{"compound": "bare amorphous Al2O3 substrate", "system": "C atom (in C2H5Zn; bonded to 2 H, C and Zn) of reacted ZnEt2 (split into C2H5Zn (on O) and C2H5 (on Al)), coverage 0.90 per nm²", "method": "r2SCAN ΔSCF on r2SCAN+rVV10 geometries", "remark": "not checked against measurements; one small patch, and a learned potential made the glass; other products may be lower", "ΔE_B(C 1s) vs. C bonded to 2 H, C and Zn in the free ZnEt2 molecule [eV]": -0.13, "ΔE_IS(C 1s) relative to C bonded to 2 H, C and Zn in ZnEt2 gas [eV]": 0.68, "final-state (screening) part of the C 1s shift (relative to C bonded to 2 H, C and Zn in gaseous ZnEt2) [eV]": -0.81}
{"compound": "ZrO2 (polar orthorhombic, No. 29) doped with Sr and W on 3.12% and 3.12% of the cation sites respectively", "system": "stress-free, one quasi-random Zr30SrWO64 cell, uniform polarization reversal through the tetragonal structure", "method": "LDA", "remark": "not checked against measurements", "ferroelectric switching barrier [meV per formula unit]": 30.0, "energy offset of the reversed-polarization state from the starting state, without dopant migration [meV per formula unit]": -6.1, "spontaneous polarization P_s (half the switched charge along c) [μC/cm²]": 55.6}
{"compound": "(101) surface of α-cristobalite SiO2 bearing 2.4 trimethylsiloxy and 2.4 OH groups per square nanometer", "system": "N atom (in a molecule with no bond to the surface; bonded to 2 C and Zr; one of 3 alike) of intact adsorbed ZrCp(NMe2)3, coverage 0.61 per nm²", "method": "PBEsol ΔSCF on r2SCAN+rVV10 geometries", "remark": "not checked against measurements; one of several forms of this termination", "N 1s BE shift relative to the average over 3 N atoms with 2 C and one Zr neighbor in free ZrCp(NMe2)3 molecules [eV]": -0.78}
{"compound": "O-Hf3 dangling bond near the amorphous-HfO2/monolayer-MoS2 heterointerface", "system": "1.4 Å into the amorphous HfO2 from interface 2, total charge 0, reaction: O-H + H′2 → O-H′ + HH′", "method": "RPBE", "remark": "one path at one site in one model; more than one step, with one saddle converged; not checked against measurements", "TS energy vs. isolated neutral passivated site + H2(g) [eV]": 1.84}
{"compound": "Ru(0001) with a (2×2) O adlayer at quarter-monolayer coverage in hcp hollows", "system": "band of the antisymmetric Ru-O stretch of O bonded to four Ru (the lower in wavenumber of 2 such; one mode per cell) at the reacting site after the step RuCp2 → Ru(C5H5)* + C5H5*, 1.0 nm² cell", "method": "r2SCAN+rVV10", "remark": "such values missed their lab check in r2SCAN+rVV10; the product may have lower forms", "harmonic vibrational frequency [cm-1]": 403, "harmonic wavenumber with deuterium substituted for hydrogen [cm-1]": 402}
{"compound": "the gas-phase ligand exchange PtF6 + BCl3 → PtClF5 + BCl2F", "method": "PBE0-D3(BJ)//ωB97X-D3(BJ)", "remark": "not checked against measurements; strong spin-orbit coupling is left out", "enthalpy change from the isolated reactants to the transition state of step 1 of 2 on the S = 1 surface at 298 K [kJ/mol]": -63.3}
{"compound": "decomposition of surface-bound SiF2N(CH3)2 to surface-bound SiFN(CH3)2 and F on Si-terminated ZrSi2(021) (c < a < b)", "method": "rev-vdW-DF2", "remark": "this method missed its lab check", "energy barrier for the surface reaction from the adsorbed initial state [eV]": 1.16}
{"compound": "SiO2/4H-SiC structure with polar interfaces", "system": "O atom (bonded to 2 Si at 1.60 to 1.70 Å with an angle of 155°; 3.1 Å from the defect's centre; 1.0 Å into the amorphous SiO2 from the interface at the Si face (0001) of 4H-SiC) at an O vacancy with added F (charge -1; 0.8 Å into the amorphous SiO2 from the interface at the Si face (0001) of 4H-SiC) in a stack", "method": "r2SCAN ΔSCF on HSE06 geometries", "remark": "atoms' shifts narrowly missed their lab check; one small model of the interface; the passivant doesn't stay bonded at the defect", "ΔBE (O 1s, same atom, with defect minus without) [eV]": -1.22}
{"compound": "AlSb", "space_group": "F-43m", "system": "Cu on Al's site", "method": "r2SCAN+rVV10", "remark": "this charge state isn't settled", "net atomic charge of Cu from Bader analysis, defect charge state 0 [e]": 0.04}
{"compound": "diamond(100)-(2×1), with one H on each dimer atom, after replacing 15.8 H per nm² by F", "system": "reaction H(surface) + HF(g) → F(surface) + H2(g), 1.01 nm² cell", "method": "rev-vdW-DF2//r2SCAN+rVV10", "remark": "r2SCAN+rVV10 missed its lab check on metals", "avg. reaction energy, zero to current coverage [eV]": 1.01, "incremental reaction energy, averaged from 11.9 per nm² up to this coverage [eV]": 1.37}
{"compound": "ordered Hf0.5Zr0.5O2", "space_group": "Pc, no. 7", "system": "Y-on-Zr substitution paired with a Sr-on-Hf substitution (Y_{Zr}–Sr_{Hf}), polar orthorhombic phase, Hf and Zr in alternate (001) planes, charge -1, atom: O with 1 O at 1.49 Å, 1 Hf at 2.08 Å, 1 Y at 2.24 Å and 1 Sr at 2.64 Å, 2.2 Å from the defect", "method": "PBEsol ΔSCF on r2SCAN geometries", "remark": "such values missed their lab check; less sure, as charge may have moved towards the hole", "O 1s XPS chemical shift vs. the equivalent site in the defect-free crystal [eV]": 2.56, "O 1s core-level shift with respect to the site-averaged pristine bulk value [eV]": 2.33}
{"compound": "amorphous In-Ga-Zn oxide (In:Ga:Zn = 1:3:6)", "system": "Zn atom (bonded to 4 O; 3.42 Å from the defect) at interstitial H (charge -1; as a hydroxyl; nearest metals Zn at 2.5 Å, Ga at 2.5 Å, Zn at 2.5 Å, Ga at 2.7 Å and Zn at 3.0 Å)", "method": "r²SCAN", "remark": "such values missed their lab check; a learned potential made the glass; metals trap two of the electrons, and in HSE06 such forms are almost never as stable as charge +1; includes a lasting rearrangement of the glass", "C_Q (e²qQ/h) of ⁶⁷Zn [MHz]": 16.7, "electric-field-gradient (EFG) asymmetry η": 0.78}
{"compound": "tantalum carbide", "space_group": "Fm-3m, no. 225", "system": "interstitial Cd diffusion", "method": "optB86b-vdW on r2SCAN geometries", "remark": "not checked against measurements", "barrier to long-range 3D migration [eV]": 3.15, "dissolution energy of Cd at the rate-limiting saddle point (reference: bulk cadmium) [eV]": 14.91, "relative energy of the true interstitial configuration, referenced to the most stable configuration with the atom on a host site [eV]": 1.50, "activation energy for migration as a true interstitial, with no stop on a host atom's site [eV]": 1.65}
{"compound": "thermal ALD of Ni2Al3 on Al-terminated Ni2Al3(10-11) from Ni(tmeda)Cl2, then Al(C2H5)3", "system": "doses: 10 Pa for 2 s then 100 Pa for 10 s, with 5 s purges, tmeda: tetramethylethylenediamine", "method": "a mean-field microkinetic model on RPBE//rev-vdW-DF2 (worse than guessing on published processes)", "remark": "this model missed its lab check; the precursor already loosens a ligand as it lands; the model has no sink for the precursor's carbon, so any that stays limits growth; the precursor may be bound too weakly, as this method favours another spin; saturation is unsure, as dense layers rebuild the surface; no growth of Ni2Al3, with solid C favoured; that may be false, as this functional puts deposition too far uphill; the co-reactant alone keeps depositing its own metal; not yet steady; a gap in growth may be false, as a full layer can jam in the model", "net Al gain per ALD cycle at a substrate temperature of 400 °C [atoms/nm²]": 0.030, "net Ni gain per ALD cycle at a substrate temperature of 400 °C [atoms/nm²]": 0.023}
{"compound": "(100) facet of HfF4", "system": "ligand transfer F* + Zn(C2H5)2 → C2H5* + ZnF(C2H5), which hands C2H5 to a top Hf atom (originally bonded to 6 F), 1.52 nm² cell", "method": "rev-vdW-DF2//r2SCAN+rVV10", "remark": "not checked against measurements", "adsorption energy before reaction (negative if bound) [eV]": -0.58, "energy of the separated products relative to the separated reactants [eV]": 0.94, "reaction energy before product desorption, relative to the separated reactants [eV]": -0.65, "desorption energy (E_des) of the gas-phase product [eV]": 1.59}
{"compound": "gas-phase dissociation Y(NH2)(OEt)2⁻ → Y(OEt)2⁻ + NH2", "method": "ωB97M-V//ωB97X-D3(BJ)", "remark": "not checked against measurements", "ΔE_diss(0 K) [eV]": 3.58}